Calculated properties

crystal; symmetry; case; functional; remark; result
α-quartz silica; -; niobium substituting for silicon (Nb_Si), net spin 0 μB at charge +1 and 1 μB at charge 0; HSE06 + one-dimensional multiphonon theory; "the carrier changes its orbital on the way; from an extrapolated curve; other routes probably dominate; depends on where the coupling is taken; such values missed their lab check badly, and real capture can be far faster"; "direct nonradiative multiphonon electron capture cross section at T = 300 K, initial charge state +1 5.2e-17 cm²; direct nonradiative multiphonon electron capture cross section at T = 150 K, initial charge state +1 2.3e-17 cm²; direct nonradiative multiphonon electron capture cross section at T = 450 K, initial charge state +1 1.5e-16 cm²; direct multiphonon electron capture coefficient at 300 K for the defect in charge state +1 8.6e-10 cm³/s; thermal activation energy of σn near 300 K, electron capture at q = +1 0.05 eV"
amorphous InGaZnO4 with a surface OH density of 6.9 nm⁻²; -; Hf atom (bonded to 4 N, and to O of the surface) of intact adsorbed Hf(NMe2)4, coverage 0.86 per nm²; HSE06 ΔSCF on r2SCAN+rVV10 geometries; "not checked against measurements; one small patch, and a learned potential made the glass; the surface is metastable, as it has a lower form; less sure for a transition metal in a compound"; Hf 4f7/2 core-level shift referenced to Hf bound to 4 N in gaseous TDMAH 0.07 eV
Co_3/ML-WS2 (ML = monolayer); -; lowest form found, unreacted with the surface; rev-vdW-DF2; "the same calculation in r2SCAN+rVV10 missed its lab check; rests on an intact structure that is metastable against reacting with the surface"; "Eb = [n E_adatom/slab − E_cluster/slab − (n − 1) E_slab]/n 0.49 eV; dissociation energy for loss of one atom as an isolated adatom 0.93 eV; per-atom energy with the bulk metal as zero 2.17 eV; E_bind per atom, free-atom reference (positive = stable) 3.00 eV"
electron-attachment-induced fragmentation of vapor-phase MoH5 into MoH4⁻ and neutral H; -; -; ωB97M-V//ωB97X-D3(BJ); not checked against measurements; thermochemical onset at 0 K 0.80 eV
H_i near the SiO2/Si-strained Si0.75Ge0.25(001) interface; -; 1.9 Å into the amorphous SiO2 from interface 2, bonded to 1 O at charge +1, bonded to 1 Si at charge -1; HSE06; one site in one model; "total spin magnetization in charge state +1 0.00 μB; shortest bond distance from the H atom, to a neighbouring O, charge state +1 0.972 Å; Q(H) from IAO analysis, charge state +1 0.44 e"
interstitial O in amorphous In-Ga-Zn-O with an In:Ga:Zn atomic ratio of 1:1:4; -; at a site where it rests at charge 0 as a peroxide ion, with O bonded to Zn at 2.02 Å, Zn at 2.06 Å, In at 2.62 Å, and O bonded to Zn at 2.03 Å, Zn at 2.05 Å, Zn at 2.10 Å, Fermi level at the conduction band minimum, against ½O2; HSE06; "a learned potential made the glass; not checked against measurements, and a related check on crystals missed; a single hole may be bound too weakly; one site in one model"; charged-state formation energy (q = -1) 0.28 eV
aluminum nitride (AlN); -; hydrogen-boron pair (H_i–B_Al), charge +1, atom: B with 3 N at 1.52 to 1.53 Å, part of the defect; r2SCAN; -; ground-state q_Bader(B) 2.14 e
anatase titanium dioxide; -; silver substituting for titanium (Ag_Ti); HSE06; a further charge may be stable; lowest thermodynamically stable charge state -3 e
rhombohedral Mo6TlS8; R-3; r2SCAN structure; r2SCAN+SOC + Boltzmann transport with a constant mean free path; the same calculation in r2SCAN missed its lab check; "Hall carrier concentration nH at 295 K (from the magnitude of the mean RH) 0.801 ×10²² cm⁻³; Hall mobility μH at 295 K per nanometer of mean free path 1.84 cm² V⁻¹ s⁻¹"
the gas-phase dissociative ionization e⁻ + ReI2 → ReI + I⁺ + 2 e⁻; -; -; CCSD(T)//ωB97X-D3(BJ); "not checked against measurements; includes a large, rough spin-orbit shift; a ground state's spin is unsure"; thermochemical onset at 0 K 13.54 eV
Cl-covered Al(111) at a coverage of 4.8 Cl atoms/nm², starting from the clean surface; -; removal of one surface atom as AlCl(g), 0.83 nm² cell; r2SCAN+rVV10; "not checked against measurements; a rebuilt layer, which a real surface needn't reach; an upper bound"; energy of removal at the most favourable site found, using surface ligands where any are needed 2.65 eV
gas-phase dissociation GaCl3(NHMe2) → GaCl2(NHMe2) + Cl; -; -; r2SCAN-D4//ωB97X-D3(BJ); not checked against measurements; bond strength (BDE, 0 K) 4.47 eV